Computed values

Calculations on Zr2TaNbSi4 (P2/m) (-2% biaxial strain in the (100) plane) with PET-OMAD-S (machine-learned potential) yield an energy relative to the unstrained cell of 4.619 meV/atom and a mean in-plane stress, positive in tension of -2.288 GPa.

With GFN1-xTB (tight binding), we obtain for cubic GaN ((001) in-plane biaxial strain of -0.75%) an energy relative to the unstrained cell of 0.684 meV/atom and a mean in-plane stress, positive in tension of -1.153 GPa.

With PET-OMat-S (machine-learned potential), we obtain for Pt2NCl (P-4m2) ((001) in-plane biaxial strain of -1.6%) an energy relative to the unstrained cell of 3.439 meV/atom and a mean in-plane stress, positive in tension of -2.259 GPa.

With PET-OMAD-S (machine-learned potential), we obtain for GeSi3C3Sn (C2) (+1.5% biaxial strain in the (001) plane) an energy relative to the unstrained cell of 5.357 meV/atom and a mean in-plane stress, positive in tension of 4.039 GPa.

Calculations on MgO (Fm-3m) ((111) in-plane biaxial strain of +1.5%) with DFT (PBE) yield an energy relative to the unstrained cell of 4.847 meV/atom and a mean in-plane stress, positive in tension of 5.281 GPa.

Calculations on Ba2CaWS6 (I4/m) ((100) in-plane biaxial strain of +1%) with CHGNet 0.3.0+D3(BJ) (machine-learned potential) yield an energy relative to the unstrained cell of 0.703 meV/atom and a mean in-plane stress, positive in tension of 0.461 GPa.

Calculations on Sc2Ga2Al3N7 (Cm) ((001) in-plane biaxial strain of -1.2%) with DFT (PBEsol) yield an energy relative to the unstrained cell of 4.292 meV/atom and a mean in-plane stress, positive in tension of -6.022 GPa.

With PET-MAD-S 1.6 (machine-learned potential), we obtain for WRu3O8 (P2/m) (+4.5% biaxial strain in the (001) plane) an energy relative to the unstrained cell of 28.88 meV/atom and a mean in-plane stress, positive in tension of 10.33 GPa.

With r2SCAN meta-GGA, we obtain for Ga4ScAlN6 (Cm) (ε = -3.6% along [001], all other strain components zero) (remark: doubtful) an energy relative to the unstrained cell of 14.86 meV/atom.

With DFT (PBE), we obtain for diamond (C) (under uniaxial strain of -2% in the [001] direction) an energy relative to the unstrained cell of 7.682 meV/atom and a uniaxial stress, positive in tension of -20.78 GPa.

Calculations on Ni8CO (P4/mmm) (+3% uniaxial strain along [001]) with PET-OMat-S (machine-learned potential) yield an energy relative to the unstrained cell of 4.498 meV/atom and a uniaxial stress, positive in tension of 4.244 GPa.

With CHGNet 0.3.0 (machine-learned potential), we obtain for PtCoOSe (R3m) (under uniaxial strain of +1.5% in the [11-20] direction) an energy relative to the unstrained cell of 0.342 meV/atom and a uniaxial stress, positive in tension of 0.472 GPa.

Calculations on LiCu4BiO4 (C2) (biaxially strained by -1.5% in the (001) plane, cell otherwise fixed) with MACE-MPA-0 (machine-learned potential) yield an energy relative to the unstrained cell of 2.133 meV/atom and a mean in-plane stress, positive in tension of -1.669 GPa.

With PET-OMat-S (machine-learned potential), we obtain for CdZnSSe (P3m1) ((0001) in-plane biaxial strain of -1.5%) an energy relative to the unstrained cell of 3.228 meV/atom and a mean in-plane stress, positive in tension of -1.413 GPa.

With SevenNet-l3i5 (machine-learned potential), we obtain for Ba2SrTi3O9 (Cmmm) (under uniaxial strain of +0.8% in the [100] direction) an energy relative to the unstrained cell of 0.639 meV/atom and a uniaxial stress, positive in tension of 1.989 GPa.

Calculations on Be2C (Fm-3m) (+3% uniaxial strain along [110], other dimensions held) with DFT (PBEsol) yield an energy relative to the unstrained cell of 8.904 meV/atom and a uniaxial stress, positive in tension of 13.77 GPa.